DFT results

tetragonal KAuC$_{2}$ (space group P4/mmm, no. 123), Au-site Hg, substitution level 1/8 by vdW-DF (remark: doubtful: it includes the strain energy of another functional's geometry) → substitutional energy 1.63 eV
hexagonal MgTa$_{3}$B$_{8}$ (space group P6/mmm, no. 191), Mg-site Ag, substitution level 1/4 by PET-OMAD-S (machine-learned potential) → substitutional energy 2.51 eV
cubic V$_{2}$MoCr (space group Fm-3m, no. 225), Mo-site Hf, substitution level 1/8 by OFR2 (remark: doubtful: it includes the strain energy of another functional's geometry) → substitutional energy 1.27 eV
LaPd6In (space group P4/mmm), Hg substituting for In, 1 in 4 by r2SCAN+D3(BJ)-ATM → substitutional energy 1.40 eV